GaPO4 (P2/c), carriers: electrons | HSE06 with spin-orbit coupling where it matters, at 300 K | m*_DOS,e (HSE06) 0.51 m₀
Al2N4SiZn (No. 7) | hybrid DFT (HSE06) | m*_DOS,e (HSE06) 0.34 m₀ | HSE06 Fermi surface complexity factor for electrons 1 | m_e* (HSE06, lightest direction) 0.34 m₀ | HSE06 conduction-band effective mass in the heavy-mass direction 0.35 m₀ | minimum vertical separation between the two lowest conduction bands near the CBM (HSE06) 1.52 eV | assured HSE06 conduction-band complexity factor 1
melilite-type barium magnesium disilicate | HSE06 with spin-orbit coupling where it matters, at 300 K | m*_DOS,e (HSE06) 0.48 m₀
Ruddlesden–Popper O7Sn2Sr3 (No. 36), carriers: electrons | HSE06 with spin-orbit coupling where it matters, at 300 K | m*_DOS,e (HSE06) 0.40 m₀
SrHPO4 (strontium hydrogen phosphate) (No. 2) | HSE06 with spin-orbit coupling where it matters, at 300 K | m*_DOS,e (HSE06) 0.47 m₀
Al6Be8Ge2Mg3N16 (No. 164) | HSE06 with spin-orbit coupling where it matters, at 300 K | m*_DOS,e (HSE06) 0.38 m₀
BaCdF2Ga2Ge2Mg2O10 (No. 5), carriers: electrons | HSE06 with spin-orbit coupling where it matters, at 300 K | m*_DOS,e (HSE06) 0.40 m₀
Ga5IrO15Si3 (No. 11), carriers: both | HSE06 with spin-orbit coupling where it matters, at 300 K | m*_DOS,e (HSE06) 0.40 m₀ | valence-band DOS effective mass m_d* from HSE06 8.58 m₀
Ga2Ge2O7 (No. 15), carriers: electrons | HSE06 with spin-orbit coupling where it matters, at 300 K | m*_DOS,e (HSE06) 0.33 m₀
RbInO2 (Pbca), carriers: electrons | HSE06 with spin-orbit coupling where it matters, at 300 K | m*_DOS,e (HSE06) 0.36 m₀
CdRe2O8 (cadmium perrhenate) (No. 205), carriers: electrons | HSE06 with spin-orbit coupling where it matters, at 300 K | m*_DOS,e (HSE06) 4.71 m₀
cubic zinc peroxide | HSE06 with spin-orbit coupling where it matters, at 300 K | m*_DOS,e (HSE06) 9.85 m₀
Bi4Ti3O12 (bismuth titanate) (No. 139) | HSE06 with spin-orbit coupling where it matters, at 300 K | m*_DOS,e (HSE06) 0.52 m₀
LuO3Y (No. 148) | HSE06 with spin-orbit coupling where it matters, at 300 K | m*_DOS,e (HSE06) 0.45 m₀
Ga2O7Si2 (No. 14), carriers: electrons | HSE06 with spin-orbit coupling where it matters, at 300 K | m*_DOS,e (HSE06) 0.41 m₀
AsBO3Sr3 (No. 194) | HSE06 with spin-orbit coupling where it matters, at 300 K | m*_DOS,e (HSE06) 0.28 m₀